Calculated properties

| compound | symmetry | system | theory | longest distance from Ga to its first shell of neighbours [Å] | mean transverse strain [%] |
|---|---|---|---|---|---|
| monoclinic indium gallium aluminum nitride In2GaAlN4 | #8 | [100] axis strained uniaxially by +2% | PBE | 2.037 | -0.529 |